Computed values

We ran r2SCAN+rVV10 on the band of the rock of CH3 bonded to N (the 4th highest in wavenumber of 5 such; 4 modes per cell) at the reacting site after the step O-H* + SiMe2(NMe2)2 → O-SiMe(NMe2)2* + CH4 on OH-terminated α-cristobalite SiO₂(101) with 4.9 single Si-OH groups per nm² (lateral cell size 1.6 nm²) (remark: the product may have lower forms) and found that its relative contribution of the named vibration to the band is 77 %.